Simulation summary

Calculations on a surface Si atom (bonded to 3 Co and 2 Si, and to Cl of the adsorbate; level with the adsorbate-free surface's top heavy atom) beside reacted SnCl4 (split into Cl2Sn (on Co and Si) and 2 × Cl (on Co and Si)) on bare CoSi2(111), ending in a Si-Co-Si trilayer (coverage 0.91 per nm²) with RPBE ΔSCF on r2SCAN+rVV10 geometries (remark: its lab check passed, but had no case like this; other products may be lower) yield a Si 2p3/2 BE (vs. EF, one-point calibration to experiment) of 99.75 eV and a Si 2p3/2 binding energy shift relative to the substrate peak of 0.25 eV.

With r2SCAN ΔSCF on r2SCAN+rVV10 geometries, we obtain for a Si atom (bonded to 4 C) of intact adsorbed SiMe4 on bare β-Si3N4 (0001) surface (0.67 nm⁻² coverage) (remark: its lab check passed, but had no case like this; the surface is metastable, as it has a lower form; at best metastable, as a reacted form is lower) a Si 2p3/2 core ionization energy (relative to the vacuum level of the surface with no adsorbate, calibrated using one experimental peak) of 106.66 eV, a Si 2p3/2 binding energy shift relative to the substrate peak of -0.15 eV, an initial-state Si 2p3/2 chemical shift referenced to the substrate signal of -0.37 eV and a final-state term of ΔEB(Si 2p3/2) relative to the substrate peak of 0.22 eV.

Calculations on a Si atom (bonded to H and 2 N, and to 2 Ru of the surface) of intact adsorbed SiH2(NEt2)2 on Ru(0001)-p(2×2)-O (θ = 1/4, hcp sites) (0.57 nm⁻² coverage) with r2SCAN ΔSCF on r2SCAN+rVV10 geometries (remark: its lab check passed, but had no case like this; partly dissociated, with a bond stretched by over 18%; at best metastable, as a reacted form is lower; a bond of the surface opens) yield a Si 2p3/2 BE (vs. EF, one-point calibration to experiment) of 100.60 eV.

With PBEsol ΔSCF on r2SCAN+rVV10 geometries, we obtain for a Si atom (in C3H9Si; bonded to 3 C, and to O of the surface) of reacted SiMe3Cl (split into C3H9Si (on O) and Cl (on Al)) on pristine α-Al2O3(1-102) (0.82 nm⁻² coverage) (remark: its lab check passed, but had no case like this; other products may be lower) a Si 2p3/2 core ionization energy (relative to the vacuum level of the surface with no adsorbate, calibrated using one experimental peak) of 106.39 eV.

With r2SCAN ΔSCF on r2SCAN+rVV10 geometries, we obtain for a Si atom (in a molecule with no bond to the surface; bonded to 4 C) of intact adsorbed SiMe4 on clean a-InGaZnO4 slab (0.86 nm⁻² coverage) (remark: its lab check passed, but had no case like this; one small patch, and a learned potential made the glass) a Si 2p3/2 core ionization energy (relative to the vacuum level of the surface with no adsorbate, calibrated using one experimental peak) of 106.19 eV.

With RPBE ΔSCF on r2SCAN+rVV10 geometries, we obtain for a Si atom (in SiH3; bonded to 3 H, and to N of the surface) of the adsorbed product of the step N-H* + SiH3(NiPr2) → N-SiH3* + HNiPr2 on TiN(111), with a full layer of NH in the places of the next N (coverage 1.08 per nm²) (remark: its lab check passed, but had no case like this; an idealized termination; the product may have lower forms; the hole is probably overscreened in this small cell) a Si 2p3/2 BE (vs. EF, one-point calibration to experiment) of 100.97 eV.

With r2SCAN ΔSCF on r2SCAN+rVV10 geometries, we obtain for a Si atom (in SiH3; bonded to 3 H, and to O of the surface) of the adsorbed product of the step O-H* + SiH3(NiPr2) → O-SiH3* + HNiPr2 on rutile SnO2(110) hydroxylated to 4.7 terminal OH and 4.7 bridging OH per nm² (0.78 nm⁻² coverage) (remark: its lab check passed, but had no case like this; the product may have lower forms) a Si 2p3/2 core ionization energy (relative to the vacuum level of the surface with no adsorbate, calibrated using one experimental peak) of 106.11 eV.

With PBEsol ΔSCF on r2SCAN+rVV10 geometries, we obtain for a Si atom (in Cl2HSi; bonded to H and 2 Cl, and to Al of the surface) of reacted SiHCl3 (split into Cl2HSi (on Al) and Cl (on Al)) on pristine Al(111) (0.91 nm⁻² coverage) (remark: its lab check passed, but had no case like this; other products may be lower) a Si 2p3/2 BE (vs. EF, one-point calibration to experiment) of 101.06 eV.

Calculations on a Si atom (bonded to 2 F, and to O and Hf of the surface) of intact adsorbed SiF2 on hydroxylated monoclinic HfO2(-111) surface (2.3 terminal OH/nm², 2.3 bridging OH/nm²) (0.76 nm⁻² coverage) with PBEsol ΔSCF on r2SCAN+rVV10 geometries (remark: its lab check passed, but had no case like this) yield a Si 2p3/2 core ionization energy (relative to the vacuum level of the surface with no adsorbate, calibrated using one experimental peak) of 107.03 eV.

Calculations on a Si atom (bonded to N and 3 C) of intact adsorbed SiMe3(NEt2) on pristine W(110) (0.88 nm⁻² coverage) with RPBE ΔSCF on r2SCAN+rVV10 geometries (remark: its lab check passed, but had no case like this; the hole is probably overscreened in this small cell) yield a Si 2p3/2 BE (vs. EF, one-point calibration to experiment) of 101.24 eV.

Calculations on a Si atom (bonded to H and 3 Cl, and to O of the surface) of intact adsorbed SiHCl3 on (0001) face of wurtzite-structure ZnO after hydroxylation, carrying 5.6 OH bridges per nm² (0.92 nm⁻² coverage) with r2SCAN ΔSCF on r2SCAN+rVV10 geometries (remark: its lab check passed, but had no case like this; the slab has an unscreened polarization field; the slab's own field lowers the top's lines by roughly 0.2 eV against the substrate's; at best metastable, as a reacted form is lower; a bond of the surface opens) yield a Si 2p3/2 core ionization energy (relative to the vacuum level of the surface with no adsorbate, calibrated using one experimental peak) of 106.15 eV.

With r2SCAN ΔSCF on r2SCAN+rVV10 geometries, we obtain for a surface Si atom (bonded to 3 Si, and to Si of the adsorbate; 1.6 Å below the adsorbate-free surface's top heavy atom) beside reacted SiF2 (turned into F2HOSi (with OH from the slab, on Si)) on Si(100)-(2×1), with one OH and one H on each dimer, and every OH on the same side of the row (coverage 0.85 per nm²) (remark: its lab check passed, but had no case like this; the surface is metastable, as it has a lower form; other products may be lower) a Si 2p3/2 core ionization energy (relative to the vacuum level of the surface with no adsorbate, calibrated using one experimental peak) of 103.69 eV, a Si 2p3/2 binding energy shift relative to the substrate peak of 0.12 eV, an initial-state Si 2p3/2 chemical shift referenced to the substrate signal of -0.07 eV and a final-state term of ΔEB(Si 2p3/2) relative to the substrate peak of 0.19 eV.

Calculations on a surface Si atom (bonded to 2 Ge, and to 2 O of the adsorbate; 1.2 Å below the adsorbate-free surface's top heavy atom) beside intact adsorbed RuO4 on Si0.5Ge0.5(100)-(2×1) with the dangling bond of every dimer atom saturated by one Cl (0.82 nm⁻² coverage) with PBEsol ΔSCF on r2SCAN+rVV10 geometries (remark: its lab check passed, but had no case like this; one random arrangement of the alloy; at best metastable, as a reacted form is lower; a bond of the surface opens) yield a Si 2p3/2 core ionization energy (relative to the vacuum level of the surface with no adsorbate, calibrated using one experimental peak) of 106.45 eV and a Si 2p3/2 binding energy shift relative to the substrate peak of 1.08 eV.

With r2SCAN ΔSCF on r2SCAN+rVV10 geometries, we obtain for a surface Si atom (bonded to 3 O, and to O of the adsorbate; 1.6 Å below the adsorbate-free surface's top heavy atom) beside reacted CO (turned into CH2NO (with NH2 from the slab, on Si)) on α-cristobalite SiO2(101) with 4.9 NH2 per nm² (coverage 0.61 per nm²) (remark: its lab check passed, but had no case like this; one of several forms of this termination; the surface is metastable, as it has a lower form; other products may be lower) a Si 2p3/2 core ionization energy (relative to the vacuum level of the surface with no adsorbate, calibrated using one experimental peak) of 107.31 eV, a Si 2p3/2 binding energy shift relative to the substrate peak of 0.29 eV, an initial-state Si 2p3/2 chemical shift referenced to the substrate signal of 0.29 eV and a final-state term of ΔEB(Si 2p3/2) relative to the substrate peak of 0.00 eV.

Calculations on a Si atom (in Cl3Si; bonded to 3 Cl, and to O of the surface) of reacted SiHCl3 (split into Cl3HOSi (with OH from the slab, with no bond to the surface) and H (on Ge)) on (2×1)-reconstructed Ge(100) surface with one Ge–OH and one Ge–H per dimer, all Ge–OH on the same side of the row (0.78 nm⁻² coverage) with r2SCAN ΔSCF on r2SCAN+rVV10 geometries (remark: its lab check passed, but had no case like this; other products may be lower) yield a Si 2p3/2 core ionization energy (relative to the vacuum level of the surface with no adsorbate, calibrated using one experimental peak) of 108.31 eV.

With RPBE ΔSCF on r2SCAN+rVV10 geometries, we obtain for a surface Si atom (bonded to 2 Si and 4 Ti, and to Ru of the adsorbate; level with the adsorbate-free surface's top heavy atom) beside intact adsorbed RuCp2 on bare C54-phase TiSi2(001) (0.64 nm⁻² coverage) (remark: its lab check passed, but had no case like this; the thin slab distorts; the surface is metastable, as it has a lower form; partly dissociated, with a bond stretched by over 18%; a bond of the surface opens) a Si 2p3/2 BE (vs. EF, one-point calibration to experiment) of 99.11 eV and a Si 2p3/2 binding energy shift relative to the substrate peak of 0.03 eV.

Calculations on a Si atom (bonded to 3 H and N, and to 3 Co of the surface; one of 2 alike) of intact adsorbed trisilylamine on pristine Co(0001) (1.19 nm⁻² coverage) with r2SCAN ΔSCF on r2SCAN+rVV10 geometries (remark: its lab check passed, but had no case like this; at best metastable, as a reacted form is lower) yield a Si 2p3/2 BE (vs. EF, one-point calibration to experiment) of 100.46 eV.

With PBEsol ΔSCF on r2SCAN+rVV10 geometries, we obtain for a Si atom (bonded to 2 N and 2 C) of intact adsorbed SiMe2(NMe2)2 on OH-terminated anatase TiO2(001) (4.7 terminal OH nm⁻²) (0.78 nm⁻² coverage) (remark: its lab check passed, but had no case like this; the real surface's full reconstruction is left out; at best metastable, as a reacted form is lower) a Si 2p3/2 core ionization energy (relative to the vacuum level of the surface with no adsorbate, calibrated using one experimental peak) of 106.04 eV.

With r2SCAN ΔSCF on r2SCAN+rVV10 geometries, we obtain for a surface Si atom (bonded to 4 Ni and Si, and to S of the adsorbate; level with the adsorbate-free surface's top heavy atom) beside reacted BuSH (split into C4H9S (on Si) and H (on Si)) on bare (010) surface of NiSi (space group Pnma, b < a and b < c) (0.89 nm⁻² coverage) (remark: its lab check passed, but had no case like this; the thin slab distorts; the surface is metastable, as it has a lower form; other products may be lower) a Si 2p3/2 BE (vs. EF, one-point calibration to experiment) of 99.57 eV, a Si 2p3/2 binding energy shift relative to the substrate peak of 0.00 eV, an initial-state Si 2p3/2 chemical shift referenced to the substrate signal of -0.03 eV and a final-state term of ΔEB(Si 2p3/2) relative to the substrate peak of 0.03 eV.

With r2SCAN ΔSCF on r2SCAN+rVV10 geometries, we obtain for a Si atom (bonded to 3 H and N, and to 2 Mo of the surface) of intact adsorbed SiH3(NMe2) on pristine Mo(110) (0.89 nm⁻² coverage) (remark: its lab check passed, but had no case like this; at best metastable, as a reacted form is lower) a Si 2p3/2 BE (vs. EF, one-point calibration to experiment) of 100.33 eV.

With r2SCAN ΔSCF on r2SCAN+rVV10 geometries, we obtain for a Si atom (in Cl4Si2; bonded to 2 Cl and Si, and to O of the surface; Si-Cl 2.05 to 2.09 Å, Si-Si 2.36 Å, Si-surface O 1.64 Å) of reacted Si2Cl6 (split into Cl4Si2 (on O) and 2 × Cl (on Ga)) on bare β-Ga2O3 (010) surface (0.73 nm⁻² coverage) (remark: its lab check passed, but had no case like this; the surface is metastable, as it has a lower form; other products may be lower) a Si 2p3/2 core ionization energy (relative to the vacuum level of the surface with no adsorbate, calibrated using one experimental peak) of 107.75 eV.

Calculations on a Si atom (bonded to H and 3 N) of intact adsorbed SiH(NMe2)3 on bare (110) face of GaAs (0.74 nm⁻² coverage) with r2SCAN ΔSCF on r2SCAN+rVV10 geometries (remark: its lab check passed, but had no case like this) yield a Si 2p3/2 core ionization energy (relative to the vacuum level of the surface with no adsorbate, calibrated using one experimental peak) of 106.75 eV.

With RPBE ΔSCF on r2SCAN+rVV10 geometries, we obtain for a Si atom (in C2H6Si; bonded to 2 C, and to 2 Pt of the surface) of the adsorbed product of the step SiMe3* → SiMe2* + Me* (earlier: SiMe3(NMe2) dissociates at its bond to NMe2) on pristine Pt(111) (0.94 nm⁻² coverage) (remark: its lab check passed, but had no case like this; the program warned about the relaxation's electronic state; the product may have lower forms) a Si 2p3/2 BE (vs. EF, one-point calibration to experiment) of 99.50 eV.